At the PBEsol level, a-Ni48Al12C40 (rapidly cooled from the liquid state) (remark: some light atoms bonded to each other; not fully relaxed; a learned potential made the glass) shows a density (ρ) of 6.08 g/cm³. According to rev-vdW-DF2, solid Fe(hfac)2(thf)2 (molecular crystal, orthorhombic Pna2_1, primitive cell with 8 formula units) has a mass density of 1.795 g/cm³, a shortest unit-cell edge of 12.581 angstrom, an intermediate unit cell dimension of 17.721 angstrom and a max(a, b, c) of 20.391 angstrom. At the r2SCAN+rVV10 level, (La, P) co-doped monoclinic Hf0.5Zr0.5O2 (P21/c) with 9.38% La and 9.38% P on the cation sites (0 GPa, Hf13Zr13La3P3O64 quasirandom supercell, single configuration) shows a density ρ of 7.250 g/cm³ and an effective frequency of the polar lattice vibrations of 299 cm^-1. According to r2SCAN+rVV10, lithium- and titanium-codoped wurtzite GaN, with 8.33% and 16.7% of cation sites occupied, respectively (0 GPa, Ga36Ti8Li4N48 quasirandom supercell, single configuration) has a density ρ of 5.425 g/cm³, an effective polar phonon frequency perpendicular to c of 539 cm^-1 and an effective polar phonon frequency for E ∥ c of 508 cm^-1.